Calculated properties

Crystal	System	Method	Remark	net Pt GPC at 100 °C [atoms/nm²]
platinum thermal ALD on the Pt(111) surface by alternating PtF₆ and (CH₃)₃CNH₂ pulses	doses: 10 Pa for 2 s then 100 Pa for 10 s, with 5 s purges	a mean-field microkinetic model on r²SCAN+rVV10//rev-vdW-DF2 (worse than guessing on published processes)	this model missed its lab check; no growth of Pt, with solid PtF4 favoured; that may be false, as this functional puts deposition too far uphill	0.00